First-principles data

According to r2SCAN, TiGe7O16 (P2/m, monoclinic) has a mean atomic volume of 9 Å³/atom.